Computed values

Formula; Symmetry; System; Theory; Direction-averaged surface stress (tensile positive) [N/m]
orthorhombic Ca3Al2Si2(001); Immm, no. 71; Ca termination above Si; r2SCAN meta-GGA; 1.0
orthorhombic Ru6AlSi5(100); Immm, no. 71; Ru6AlSi5 termination above Ru6AlSi5; r2SCAN meta-GGA; 4.2
monoclinic CaPb2UO6(001); P2_1/c, no. 14; PbO termination above O; r2SCAN meta-GGA; -0.5
hexagonal ThAu2(10-10); P6/mmm, no. 191; Au termination above Th; r2SCAN meta-GGA; 1.7
monoclinic OsSbS(100); P2_1/c, no. 14; S termination above Os; r2SCAN meta-GGA; -0.5
orthorhombic SrCa3Sn2(010); Pmc2_1, no. 26; Ca termination above Sn; r2SCAN meta-GGA; -0.3
orthorhombic K2Ir(NH3)Cl5(100); Pnma, no. 62; H termination above NH2 (out of NH2Cl), Cl (out of NH2Cl) and IrCl2; r2SCAN meta-GGA; 0.2
orthorhombic Sr2Bi3(110); Pnna, no. 52; Bi termination above Bi and Bi; r2SCAN+rVV10; 0.5
orthorhombic InAlCl4(001); Pnma, no. 62; 2 Cl termination above In, Al and Cl; r2SCAN+rVV10; 0.1
orthorhombic Na3NiH5(100); Cmcm, no. 63; NaH termination above NaNiH3; r2SCAN meta-GGA; 0.2
monoclinic Sc6PS5(10-1); C2/m, no. 12; Sc6PS5 termination above Sc6PS5; r2SCAN meta-GGA; 1.9
CoNiAl2; P4/mmm; (100) surface, ending in half a plane of Al over CoNi; r2SCAN meta-GGA; 2.8
rhombohedral Sc4AgGaAl2(0001); R-3m, no. 166; a half layer of Ag termination above Sc; r2SCAN meta-GGA; 1.2
tetragonal SrRh2Ge2(101); I4/mmm, no. 139; a half layer of Sr termination above Rh; r2SCAN meta-GGA; 0.9
monoclinic Sr13Si14O(100); C2/m, no. 12; 2 Sr termination above Sr; r2SCAN meta-GGA; 0.8
rhombohedral NiSc7Br12(10-10); R-3, no. 148; Br termination above Br, Br, Sc, Br, Sc, Br, ScBr and NiSc; r2SCAN+rVV10; 0.0